Computed values

- Pca2_1 HfO$_{2}$ (101) slab in vacuum (8 cation layers), polar axis [001], HCl-covered surfaces (3 HCl/36 Å² each): r2SCAN+rVV10 (remark: not checked against measurements; the bare film is only metastable; it may have no barrier to the lower form; sensitive to the arrangement of H; only metastable) change in ionization potential relative to the bare film (from the bulk VBM, averaged over both surfaces) 2.07 eV